Computed values

the gas-phase abstraction MoI4 + H → MoI3 + HI by ωB97M-V//ωB97X-D3(BJ) -> Eckart tunneling correction factor for the highest transition state at 100 °C 1, Eckart tunneling correction factor for the highest transition state at 200 °C 1, Eckart tunneling correction factor for the highest transition state at 300 °C 1, Eckart tunneling correction factor for the highest transition state at 400 °C 1